Calculated properties

WC gives Mn5ZnGa4 in P4/mmm a density of states within about 0.4 eV of the Fermi level of 0.568 states/eV per atom, a spin polarisation near the Fermi level of -29.06 % and a largest spin moment on one atom of 2.480 μB.
r²SCAN predicts that a neutral O interstitial in Hf2Rh6C in Fm-3m (36-atom cell) has a density of states within about 0.4 eV of the Fermi level of 0.562 states/eV per atom.